First-principles data

Task: estimate the DFT (r2SCAN) result for a freestanding sheet of Mo2S3Se (remark: doubtful).
Answer: ionization energy 5.7 eV

Q: What does DFT (PBEsol) give for the (11-20) surface of GaAlSb2 [R3m] (8.8 Å film)?
A: The ionization energy is 4.8 eV.

Task: estimate the WC result for a freestanding sheet of MoSe2.
Answer: ionization energy 5.5 eV

Task: estimate the PBE+D3 result for a SnSiGe2(010) slab [Fmm2] (9.9 Å thick hydrogen-passivated film).
Answer: ionization energy 4.5 eV